Simulation summary

[LDA+U] (001)-oriented monoclinic FeAs₄ surface in C2/c, #15, 8.9 Å film (remark: doubtful: it includes the strain energy of another functional's geometry): surface energy γ = 1.07 J m⁻²
[AM05] monoclinic titanium orthosilicate in P2, #3, neutral vacant Ti site (site 2 of 3), 36-atom cell: total spin moment per cell = 2 μB, largest single-site spin moment (m_max) = 0.481 μB
[PBE+D3(BJ)] 1T-hafnium disulphide, two-dimensional (2D) nanosheet, 5 layers: cleavage energy Ecl = 0.43 J m⁻²
[DFT (PBE)] InGaAlAs3 in P3m1, (11-20) surface, 4.2 Å film: mean nearest-neighbour distance = 2.467 Å, vertical distance between the film's topmost and bottommost nuclei = 2.864 Å, separation of the closest pair of atoms = 2.424 Å
[DFT (PBE)] ZrO2 in Pca21, (100) surface, 10.4 Å film (remark: doubtful: it includes the strain energy of another functional's geometry): surface energy γ = 1.12 J m⁻² [expt.: ZrO2 (monoclinic, P21/c): mean surface energy = 1.9 J/m² (surface enthalpy, derived from experimental data)]
[MACE-MPA-0+D3(BJ) (machine-learned potential)] orthorhombic In₅P₂As₂Sb in Imm2, #44: bulk modulus B = 58 GPa
[hybrid DFT (HSE06)] zinc-blende GeC in F-43m: computed largest energy gap near the Fermi level = 2.407 eV, computed HOMO-LUMO gap = 2.407 eV
[hybrid DFT (HSE06)] monoclinic TiZrS₆ in Pm, #6: computed energy gap = 1.49 eV
[DFT (PBEsol)] ilmenite NaSbO3 in R-3, neutral Sb vacancy, 40-atom cell, from the pure elements: E_f = 13.37 eV
[DFT (PBE)] (11-20)-oriented rhombohedral AlNaSSe surface in R3m, #160, 9.0 Å film: computed minimum direct energy gap = 1.946 eV
[DFT (PBEsol)] orthorhombic CsPbBr3 in Pnma, (010) surface, 9.1 Å film: EA = 2.74 eV
[DFT (PBE)] (010)-oriented orthorhombic Nb₃TaO₈ surface in Cmmm, #65, 7.0 Å film: electronic DOS in a window of about ±0.2 eV centered on the Fermi energy = 0.572 states/eV per atom
[vdW-DF] (110)-oriented tetragonal zircon BVO surface in I4₁/amd, #141, 10.5 Å film (remark: doubtful: it includes the strain energy of another functional's geometry): surface energy γ = 0.66 J m⁻²
[HSE06@PBE] trigonal Na₂BaS₂ in P-3m1, #164: computed energy gap = 3.95 eV
[r²SCAN+D3(BJ)] monoclinic MoWS₂Se₂ in Pm, #6, two-dimensional (2D) nanosheet, 1 layer: formation energy from the elements = -0.77 eV atom⁻¹
[PBE+D3(BJ)] tetragonal CuSnO₂ in P4mm, #99, two-dimensional (2D) nanosheet, 3 layers (remark: doubtful): work function Φ = 5.12 eV